When monoclinic AuScAs2O7 (C2) is calculated with r²SCAN, the E_nonpolar − E_polar is 513 meV atom⁻¹.
When monoclinic Ag2CuFeO4 (P2/m) (at 600 K) is calculated with r²SCAN+U, the median free path ℓ of the phonons that carry heat is 19 nm, the thermal-conductivity-weighted median phonon group velocity is 3.7 km/s and the median phonon scattering time for heat-carrying modes is 6.7 ps.
We ran r²SCAN on CuRhSnS4 (Imma) and found that its average volume per atom is 18.7 Å3/atom.
When SrCoP2O7 (P21/c) (at 600 K) is calculated with r²SCAN+U, the 100 × F_cubic/F_harmonic at classical thermal displacements is 20, the four-phonon scattering as a percentage of all scattering of heat-carrying phonons is 16 and the Wigner coherence term as a percentage of total κL is 37.